Simulation summary

Ba1 Ca2 P2 [P3̄m1] by GGA-PBEsol → average volume per atom 29.8 A^3/atom
Pb3Sn2Se4Te [R3m] by PET-MAD-S 1.6 (machine-learned potential) → average volume per atom 29.8 A^3/atom
Al6 Co1 [P1̄] by MACE-MPA-0 (machine-learned potential) → average volume per atom 15.2 A^3/atom
In3 Ir1 [Cmcm] by GGA-PBEsol → average volume per atom 20.5 A^3/atom
Ba1 Ga1 Pt1 [P2₁3] by r²SCAN → average volume per atom 27.1 A^3/atom
Nb2 Ni1 [C2/m] by GGA-PBEsol → average volume per atom 15.1 A^3/atom
Fe2 Nb4 Ni1 Pt1 Sn4 [I4̄] by HSE06 → average volume per atom 18.0 A^3/atom
Br2 Cl2 Mg1 Rb2 [I4/mmm] by PET-MAD-S 1.6 (machine-learned potential) → average volume per atom 30.8 A^3/atom